DFT results

crystal, space group, method, result
Y-Zr-Ga compound YZr₂Ga₆, P6/mmm, r²SCAN, σ_abs/V for a small spherical nanoparticle in water at λ = 400–700 nm 12 μm²/μm³; σ_abs/V for a small spherical nanoparticle in water at λ = 700–1350 nm 4.6 μm²/μm³
titanium tantalum gallium carbide (Ti₂TaGaC₂), P6₃/mmc, r²SCAN, ΔE_f -0.88 eV per atom